crystal; system; method; remark; average distance from W to its nearest neighbors [Å]; W offset from the regular lattice position [Å]; average distance from the original host atom to its nearest neighbors before substitution [Å]
cubic SrTiO3 (Pm-3m) with W at 6.25% of the Ti positions and a dopant density of 1.0 × 10²¹ /cm³; periodic array of neutral dopants, at the undoped r2SCAN lattice, site symmetry m-3m; r²SCAN; not checked against measurements; 1.926; 0.00; 1.953
cubic SrTiO3 (Pm-3m) with W at 12.5% of the Ti positions and a dopant density of 2.1 × 10²¹ /cm³; periodic array of neutral dopants, at the undoped r2SCAN lattice, site symmetry m-3m; r²SCAN; not checked against measurements; 1.934; 0.00; 1.953